First-principles data

PBEsol ΔSCF on r2SCAN+rVV10 geometries gives an F atom (bonded to Cl, and to Hf of the surface; F-Cl 1.93 Å, F-surface Hf 2.20 Å) of intact adsorbed ClF3 on clean monoclinic HfO2(-111) surface (surface coverage 0.76 nm⁻²) (remark: not checked against measurements; at best metastable, as a reacted form is lower; less sure, as electrons probably drifted into a level that the hole pulls down) a F 1s XPS chemical shift with respect to the F atom of gas-phase ClF3 that is bound to Cl and lies 1.71 Å from its non-hydrogen neighbour of -2.45 eV.
DD-r2SCAN gives a pair made of a germanium atom occupying a silicon lattice site and an oxygen vacancy defect (Ge_Si–v_O) in α-quartz SiO2 (P3221) (total magnetization (μB): 0 for q = 0, 1 for q = -1) (remark: the same atoms are lower as another defect) a total mass-weighted distortion ΔQ (0/-1) of 6.03 amu^½ Å and a maximum ionic displacement between the 0 and -1 charge states of 0.50 Å.
HISS gives a pair made of an aluminum atom occupying a silicon lattice site and the hydrogen interstitial (Al_Si–H_i) in 4H-SiC (at the k site of Si, total magnetic moment 1 μ_B for q = -1 and 0 μ_B for q = -2) (remark: one charge is never the lowest (negative U); the pair isn't bound at some charges; such values missed their lab check) a relaxation energy in charge state -1, from the equilibrium geometry of charge state -2 of 0.79 eV, an electron–phonon coupling strength (Huang–Rhys factor) in charge state -1, from the geometry of charge state -2 of 11, an effective harmonic phonon energy of the q = -1 potential energy curve in the -1/-2 configuration coordinate diagram of 67 meV, a relaxation energy in charge state -2, from the equilibrium geometry of charge state -1 of 0.94 eV, an electron–phonon coupling strength (Huang–Rhys factor) in charge state -2, from the geometry of charge state -1 of 12 and an effective harmonic phonon energy of the q = -2 potential energy curve in the -1/-2 configuration coordinate diagram of 78 meV.
HSE06 on r2SCAN geometries predicts that a Ga atom (neighbours O at 1.81, 1.84, 1.85 and 1.88 Å; nearest metal Ga at 2.99 Å; 2.52 Å from the defect) at interstitial H (charge +1; as a hydroxyl; nearest metals Ga at 2.3 Å, Ga at 2.5 Å, Ga at 2.7 Å, In at 2.9 Å and In at 3.1 Å) in In-Ga-O in the amorphous phase (In:Ga at. ratio 1:5) (remark: such values missed their lab check; a learned potential made the glass) has a ⁷¹Ga NMR quadrupolar coupling parameter C_Q of 20.4 MHz and an electric field gradient asymmetry parameter of 0.47.
HISS predicts that Rh on Hf's site in HfZrO4 (Pc) (net spin 1 μB at charge -2 and 0 μB at charge -3, in a metastable form at charge -2) (remark: the host also self-traps holes; such values missed their lab check) has an Eem for hole capture at q = -3 (vertical, if radiative) of 3.25 eV and a vertical photoionisation energy for hole release from charge state -2 of 5.68 eV.
HSE06-D3(BJ)//r2SCAN+rVV10 with a ωB97M-V cluster correction gives the etch step (*Ge)2(*GeH)Ge(OCH3) + HCl(g) → (*Ge)2GeCl(OCH3) + *GeH2 (HCl breaking the Ge-Ge dimer bond) on germanium (100) surface in the 2×1 reconstruction with one hydrogen atom at each end of every dimer (in-plane cell area of 1.28 nm²) (remark: not checked against measurements; a proton is already shared or passed in the adsorbed state) an adsorption energy ΔE_ads of the unreacted species (more negative = more strongly bound) of -0.43 eV.
r2SCAN ΔSCF on r2SCAN+rVV10 geometries predicts that a surface Zn atom (bonded to 4 O; 1.3 Å below the adsorbate-free surface's top heavy atom; one of 3 alike) beside intact adsorbed SiHCl3 on hydroxylated (0001) surface of wurtzite ZnO with 5.6 bridging OH groups per nm² (surface coverage 0.92 nm⁻²) (remark: its lab check passed, but had no case like this; the slab has an unscreened polarization field; at best metastable, as a reacted form is lower; a bond of the surface opens) has a final-state relaxation term in BE(Zn 2p3/2) − BE(substrate Zn 2p3/2) of 0.21 eV.
RPBE gives Mo diffusion along the coincidence interface of Ru(0001) with Ta-terminated WC-type TaN(0001) (commensurate 16:13 interface supercell, rotated 13.9°, TaN strained 2.2%/2.2%) (remark: the same calculation in r2SCAN missed its lab check; an idealized interface; metastable, as the host can rebuild around the defect) a Q = E_f + Em along [2-1-10] (E_f = 0 if no defect must form) of 3.92 eV, a Q = E_f + Em along [01-10] (E_f = 0 if no defect must form) of 3.92 eV, a minimum activation energy over directions, referenced to bulk diffusion of -0.97 eV and an activation enthalpy of s·δ·Dgb relative to volume diffusion, lowest-energy direction of -1.08 eV.
DFT (r2SCAN) gives an O atom (bonded to 1 In and 3 Ga; 3.34 Å from the defect) at interstitial H (charge +1; as a hydroxyl; nearest metals Ga at 2.4 Å, Ga at 2.5 Å, In at 2.6 Å, In at 2.6 Å and In at 2.7 Å) in In-Ga-O in the amorphous phase (In:Ga at. ratio 1:1) (remark: such values missed their lab check; a learned potential made the glass) a C_Q (e²qQ/h) of ¹⁷O of 1.68 MHz and an electric field gradient asymmetry parameter of 0.47.
LAK on r2SCAN geometries predicts that an O atom (bonded to 4 Zn; 2.57 Å from the defect) at an O vacancy holding two H (charge +2; as one H on metal and a hydroxyl; the missing O was bonded to 4 Zn; nearest metals Zn at 1.9 Å, Zn at 1.9 Å, Zn at 2.3 Å, Zn at 2.9 Å and Zn at 3.1 Å) in Ga-Zn-O in the amorphous phase (Ga:Zn at. ratio 1:5) (remark: such values missed their lab check; a learned potential made the glass) has a C_Q (e²qQ/h) of ¹⁷O of 2.69 MHz.
ωB97X-D3(BJ) predicts that the gas-phase abstraction TaH3Cp2 + F → TaH2Cp2 + HF has a ΔSr(T = 298 K, P = 1 bar) of 22.8 J/(mol K) and a vibrational zero-point term in ΔrH of -1.5 kJ/mol.
r2SCAN+rVV10 on rescaled r2SCAN geometries predicts that one Cl atom captured by the Ni monovacancy in Ni3Si (Pm-3m) (Cl coordinated by 4 Ni and 4 Si) (remark: not checked against measurements; the small cell strains the interstitial, raising its energy) has a ZPE-uncorrected E_bind(Cl_i–vacancy) with attraction taken as positive of 4.31 eV and an Eb(Cl–vacancy) for interstitial Cl (positive = bound, incl. r²SCAN ZPE) of 4.32 eV.
optB88-vdW//rev-vdW-DF2 predicts that the reaction CH3CHCHC* → CH3CCHC* + H* on Sc/Si-terminated ScSi(010) (axes c < a < b) (remark: not checked against measurements) has a ΔE of reaction with adsorbates at infinite separation of -0.17 eV.
ωB97M-V//ωB97X-D3(BJ) gives the gas-phase dissociation WCl4(OiPr)2⁻ → WCl3(OiPr)2⁻ + Cl (remark: not checked against measurements; far from the other functionals) a dissociation energy at 0 K of 3.60 eV.
rev-vdW-DF2 gives the S adsorbate on a Si-terminated tetragonal WSi2(112) slab (1.2 S atoms per nm², energetically preferred site) a max. host atom displacement of 0.40 Å and an elastic strain energy stored in the host lattice of 0.49 eV.
DFT (r2SCAN) predicts that Ru (Fm-3m) (under [110] uniaxial compressive stress) (remark: past the first instability in r2SCAN) has a length of the most stretched Ru–Ru bond at 8% compressive strain of 2.683 Å, a length of the most stretched Ru–Ru bond at 10% compressive strain of 2.691 Å, a length of the most stretched Ru–Ru bond at 12% compressive strain of 2.702 Å, a length of the most stretched Ru–Ru bond at 14% compressive strain of 2.719 Å, a length of the most stretched Ru–Ru bond at 14.7% compressive strain of 2.736 Å and a length of the most stretched Ru–Ru bond at 15.4% compressive strain of 2.752 Å.
r2SCAN on HSE06 geometries gives Cl on O's site next to interstitial F in monoclinic ZrO2 (P21/c) (charge +1, spin 1/2, on the O site with 3 Zr at a mean 2.09 Å, about C1 symmetry, nucleus: Zr with 7 O at 2.04 to 2.36 Å and 1 Cl at 2.92 Å, 2.18 Å from the atom with the most spin) (remark: this charge is never the stable one; the isotropic part lacks core polarization; in a test radical the isotropic part was over 25% off the all-electron value) a ⁹¹Zr anisotropic hyperfine coupling constant b (A∥ = a + 2b) of 0.49 MHz.
DFT (r2SCAN) gives a magnesium atom occupying a germanium lattice site (Mg_Ge) in hexagonal GeO2 (magnetic moment 4 μB in charge state +2 and 3 μB in charge state +1, metastable configuration in charge states +2 and +1) (remark: the same atoms are lower as another defect; one charge would lose its carrier to a band; such values missed their lab check) an effective harmonic phonon energy of the q = +2 potential energy curve in the +2/+1 configuration coordinate diagram of 18 meV, a relaxation energy in charge state +1, from the equilibrium geometry of charge state +2 of 0.65 eV, an electron–phonon coupling strength (Huang–Rhys factor) in charge state +1, from the geometry of charge state +2 of 19, an effective harmonic phonon energy of the q = +1 potential energy curve in the +2/+1 configuration coordinate diagram of 22 meV and an emission FWHM at 0 K for electron capture in charge state +2 of 0.42 eV.
r2SCAN with semicore states predicts that an O atom (bonded to 2 In and 1 Zn at 1.94 to 2.22 Å) in amorphous InGaZnO_x (In/Ga/Zn molar ratio 5/1/6) (pristine, quenched model 7) (remark: such values missed their lab check; a learned potential made the glass; the sign means little, as η is near 1) has a C_Q (e²qQ/h) of ¹⁷O of 2.52 MHz.
LAK on r2SCAN geometries gives an O atom (bonded to 1 In, 1 Ga and 1 Zn; 3.34 Å from the defect) at interstitial H (charge +1; as a hydroxyl; nearest metals Ga at 2.4 Å, Zn at 2.5 Å, In at 2.9 Å, Zn at 3.0 Å and Ga at 3.3 Å) in a-InGaZnO4 (cooling rate 3 K/ps) (remark: such values missed their lab check; a learned potential made the glass) a C_Q (e²qQ/h) of ¹⁷O of 3.19 MHz.
HSE06-D3(BJ)//r2SCAN+rVV10 gives the reaction Si-H* + SiH2(NEt2)2 → Si-SiH2(NEt2)* + HNEt2 (ligand exchange on a hydrogen-ended surface) on Si0.5Ge0.5 (100) (2x1, H termination, 1 H/dimer atom) (surface supercell of 1.22 nm²) (remark: not checked against measurements; one random arrangement of the alloy) an E_ads of the unreacted molecule (negative = bound) of -0.82 eV and a ΔE_rxn from the separated reactants to the separated products of -0.18 eV.
ωB97M-V/C-PCM//B3LYP-D4 predicts that HF2⁻-mediated Si–N bond breaking in the SiF3-N(SiH3)2 cluster model of silicon nitride in water (extra explicit waters: 2, etchant: 1 M, mechanism: associative) (remark: this method missed its lab check; ωB97M-V's Si-N barriers are far below those from measured etch rates) has a ΔG‡ at 25 °C (maximum rise in G from the reactants or any prior minimum) of 53.8 kJ/mol and a lg(k/s⁻¹) per bond from Eyring theory at 25 °C and c(etchant) = 1 mol/L of 3.4.
DFT (r2SCAN) predicts that an In atom (bonded to 6 O; 3.86 Å from the defect) at an O vacancy with one H 2.5 Å away (charge -1; as H on metal; the missing O was bonded to 2 In, 1 Ga and 1 Zn; the metals nearest to the vacant site are In at 1.8 Å, In at 1.9 Å, In at 2.7 Å, In at 3.3 Å and Ga at 3.6 Å) in amorphous InGaZnO_x (In/Ga/Zn molar ratio 5/1/3) (remark: not checked against measurements; a learned potential made the glass; it may ionize in a larger cell; metals trap two of the electrons, and in HSE06 such forms are almost never as stable as charge +1; without the cell's charged background, about 0.2 eV higher per unit of positive charge; with the core hole its sign may differ) has an In 1s binding energy shift in the initial-state approximation, relative to the In mean in the pristine film of 0.00 eV and a change in the atom's initial-state In 1s binding energy on introducing the defect of -0.14 eV.
harmonic transition-state theory on r2SCAN+rVV10//rev-vdW-DF2 predicts that the reaction SiHCl3* → SiHCl2* + Cl* on Ni/Si-terminated NiSi(111) precovered with 1.9 Me-amd per nm² (1.54 nm² cell, Me-amd: N,N'-dimethylacetamidinate) (remark: the same calculation in rev-vdW-DF2 missed its lab check on clean surfaces' barriers; the layer rearranges into a higher form than its reference, and a lower one may exist; the search may have missed a lower arrangement of the layer; the path may rise further; only an estimate, as no saddle converged) has a log10 kf(200 °C) in s⁻¹ of 3.6, a log10 kf(300 °C) in s⁻¹ of 5.0, a log10 kf(400 °C) in s⁻¹ of 6.0, a log10 of the reverse rate constant in s⁻¹ at 300 °C, per site at unit coverages of -3.9 and a log10(sr) at 300 °C, with sr the reactive sticking coefficient without blocking by the layer of -5.7.
optB88-vdW//rev-vdW-DF2 gives Co(CO)3(NO)* → Co(CO)2(NO)* + CO* on I-precovered, Si-terminated CoSi2(111) (5.4 I/nm²) (A = 1.12 nm²) (remark: the same calculation in rev-vdW-DF2 missed its lab check on clean surfaces' barriers; DFT didn't follow the whole path) an activation energy (Ea) relative to the adsorbed reactant state of 0.83 eV and a transition-state energy relative to the gas-phase reactant of 0.38 eV.
r2SCAN molecular dynamics gives one impact of a neutral 50 eV Ar atom on β-phase Si3N4(0001) functionalized with 6.0 OH nm⁻² and 6.0 NH nm⁻² (normal incidence, trajectory passing 1.51 Å from a H atom 1.1 Å above the top and 0.44 Å from a H atom 0.5 Å above the top, slab at 0 K, depth measured down from the host's highest atom, negative above it) (remark: one trajectory, not a mean) a kinetic energy of the substrate at t = 34.1 fs of 10.28 eV, a kinetic energy of the substrate at t = 68 fs of 10.32 eV, a kinetic energy of the substrate at t = 101.6 fs of 14.31 eV, a kinetic energy of the substrate at t = 138.4 fs of 12.48 eV, a kinetic energy of the substrate at t = 161.6 fs of 10.06 eV and a kinetic energy of the substrate at t = 201.9 fs of 10.08 eV.
hybrid DFT (HSE06) predicts that an yttrium atom occupying a hafnium lattice site (Y_Hf) in HfSiO4 (I41/amd) (total magnetization (μB): 1 for q = 0, 0 for q = -1) (remark: depends on the cell's size) has a transition level ε(0/-) measured from the VBM of 0.32 eV and a transition level ε(0/-) measured down from the CBM of 6.92 eV.
DFT (r2SCAN) gives oxygen vacancy near the HfO2/GaN(0001) interface (HfO2/GaN interface #2 (N-polar, (000-1)), 2.1 Å on the amorphous HfO2 side, bonded to 3 Hf) (remark: one site in one model; shallow levels aren't counted; a lower structure may be missing) a lowest-energy charge state with the Fermi level at the GaN valence band edge of 2 e and a thermodynamically stable charge state at EF = E_CBM in GaN of 0.00 e.
r2SCAN+rVV10//rev-vdW-DF2 gives the dissociation of adsorbed SiH3N(CH3)2 into adsorbed SiH2N(CH3)2 and H on Br-covered, Si-terminated tetragonal MoSi2(112) (6.5 Br nm⁻²) (A = 1.24 nm²) (remark: the same calculation in rev-vdW-DF2 missed its lab check on clean surfaces' barriers; the surface itself rearranges; the layer rearranges into a higher form than its reference, and a lower one may exist; the layer has a lower arrangement that the search missed) an activation energy (Ea) relative to the adsorbed reactant state of 1.15 eV.
TASK on r2SCAN+rVV10 geometries gives γ-InSe (R3m) with Si on 2% of the In sites (3.4×10²⁰ cm⁻³) (bulk layered crystal, periodic array of neutral dopants, site beside 3 Se and 1 In (in its layer's lower half, along z), at the undoped r2SCAN+rVV10 lattice, site symmetry 3m, no spin-orbit coupling) (remark: not checked against measurements; another form is close in energy, and other methods may prefer it) a Fermi level position above the conduction band edge of the undoped host in the rigid-band approximation (RBA) at the same electron count of 0.629 eV and a rigid-band density of states at the Fermi level of the undoped host at the same electron concentration of 2.5e+21 per eV per cm³.
DFT (r2SCAN) gives a suspended 1.83 nm diameter [110]-oriented nanowire of RuAl (Pm-3m) (84-atom Al42Ru42 repeat unit, axial transport at 300 K, atomic-sphere projection) (remark: magnetic here, unlike the bulk, perhaps spuriously; functionals differ widely on its moments; the k-mesh may miscount a channel) a relative contribution of under-coordinated atoms to the ballistic conductance of 46.0 %.
HSE06 on r2SCAN geometries gives an O atom (bonded to 4 In; 3.68 Å from the defect) at interstitial H (charge -1; as a hydroxyl; nearest metals In at 2.6 Å, In at 2.7 Å, In at 2.7 Å, In at 2.7 Å and In at 2.9 Å) in In2O3 in the amorphous phase (remark: such values missed their lab check; a learned potential made the glass; it may ionize in a larger cell; metals trap two of the electrons, and in HSE06 such forms are almost never as stable as charge +1; the sign means little, as η is near 1) a C_Q (e²qQ/h) of ¹⁷O of -2.52 MHz.